First-principles data

Calculations on W-phase Zn2YMg with SCAN yield a formation energy of -0.4 eV/atom.

With hybrid DFT (HSE06), we obtain for ZnRh2Co [P4/mmm] a magnetic moment of 0.9 μB/atom.

With r2SCAN+D3(BJ), we obtain for C3IN [P21/m] (at 3 GPa) (remark: without LO-TO splitting) a highest zone-center phonon of 2296 cm-1.

With evGW0@PBEsol, we obtain for Ag2InBS4 [I-4] (on the lattice of Ag2GaBS4) a calculated band gap of 2.2 eV.

Calculations on SnGeSi [C2/m] (-0.8% biaxial strain in the (100) plane) with DFT (r2SCAN) yield an energy relative to the unstrained cell of 1.527 meV/atom and a mean in-plane stress, positive in tension of -1.216 GPa.

With DFT (PBEsol), we obtain for Sr4GeS5 [I4/mmm] (remark: doubtful) a mean electronic relative permittivity of 7.423 and a long-wavelength refractive index (mean over directions) of 2.724.

Calculations on BeMg4Se3Te2 [Imm2] with DFT (PBEsol) yield a lowest optical phonon at the zone centre (negative if imaginary) of 32.89 cm⁻¹, a mean electronic relative permittivity of 5.520 and a long-wavelength refractive index (mean over directions) of 2.349.

With DFT (r2SCAN), we obtain for HfTi5Mo2Ga4 [C2/m] (+0.8% biaxial strain in the (001) plane) a volume of 16 Å³/atom.

Calculations on Ti4ScHf3Sb4 [I4mm] with r2SCAN+SOC yield a volume of 20 Å³/atom.

Calculations on CuHfSi2 [P4/nmm] (-2.4% biaxial strain in the (001) plane) with PET-OMat-S (machine-learned potential) yield an energy relative to the unstrained cell of 14.29 meV/atom and a mean in-plane stress, positive in tension of -6.149 GPa.

Calculations on TaZrSeTe3 [P3m1] (+1% biaxial strain in the (0001) plane) with r2SCAN+D3(BJ) yield a lattice constant a of 3.824 Å, a lattice constant c of 13.23 Å, a density of 7.275 g/cm³, a mean distance to the nearest neighbour of 2.780 Å, a shortest distance from Zr to its first shell of neighbours of 2.676 Å and a longest distance from Zr to its first shell of neighbours of 2.896 Å.

Calculations on Nb5TaZrHfS12 [P1] with hybrid DFT (HSE06) yield a volume of 21 Å³/atom.